Formula & System & Theory & Remark & ¹⁷O quadrupole coupling constant (C_Q) [MHz] \\
\hline
amorphous indium gallium zinc oxide with an atomic ratio of In:Ga:Zn = 2:1:3 & O atom (bonded to 3 In and 2 Zn; 2.71 Å from the defect) at an O vacancy (charge 0; the missing O was bonded to 1 In and 3 Zn; nearest metals In at 1.4 Å, Zn at 1.9 Å, Zn at 2.0 Å, Zn at 2.2 Å and Zn at 3.2 Å) & LAK on r2SCAN geometries & such values missed their lab check; a learned potential made the glass & -2.10 \\
a-InZnO (In:Zn = 2:1) & O atom (bonded to 4 In; 2.91 Å from the defect) at an O vacancy holding two H (charge 0; as two H on metals; the missing O was bonded to 4 In; nearest metals In at 1.7 Å, In at 2.4 Å, In at 2.4 Å, In at 2.8 Å and Zn at 3.7 Å) & LAK on r2SCAN geometries & such values missed their lab check; a learned potential made the glass; includes a lasting rearrangement of the glass & 2.75 \\